{"compound": "amorphous Ga-Zn oxide (Ga:Zn = 2:1)", "system": "O atom (neighbours Ga at 1.87 Å (which has 4 O), Ga at 1.87 Å (4 O), Zn at 1.92 Å (4 O); 3.9 Å from the defect) at an O vacancy (charge 0; the missing O was bonded to 3 Ga; nearest metals Ga at 1.4 Å, Ga at 2.2 Å, Ga at 2.8 Å, Zn at 3.3 Å and Ga at 3.3 Å), 1 eV broadening, energy scale calibrated to ZnO's measured peak", "method": "r²SCAN with half a core hole", "remark": "such values missed their lab check; a learned potential made the glass", "peak energy of the O K-edge absorption (5th of 5 peaks) [eV]": 544.4}
{"compound": "amorphous oxide of In and Zn in the atomic ratio 1:3", "system": "O atom (neighbours Zn at 1.88 Å (which has 3 O), Zn at 1.95 Å (4 O), In at 2.10 Å (5 O)), defect-free, melt-quenched sample 6, broadened by 1 eV, energy scale aligned to the experimental peak of ZnO", "method": "LAK with a full core hole on r²SCAN geometries", "remark": "such values missed their lab check; a learned potential made the glass", "peak energy of the O K-edge absorption (5th of 5 peaks) [eV]": 544.4}
{"compound": "amorphous 1:4:1 indium-gallium-zinc oxide", "system": "O atom (neighbours Ga at 1.85 Å (which has 4 O), Zn at 1.89 Å (4 O), In at 2.05 Å (5 O); 3.82 Å from the defect) at an O vacancy (charge +2; the missing O was bonded to 1 In and 2 Ga; nearest metals Ga at 1.7 Å, Ga at 2.1 Å, In at 2.8 Å, Zn at 3.0 Å and Ga at 3.4 Å), 1 eV smearing, energy calibration from the experimental ZnO peak position", "method": "r²SCAN with half a core hole", "remark": "such values missed their lab check; a learned potential made the glass", "peak energy of the O K-edge absorption (5th of 5 peaks) [eV]": 547.1}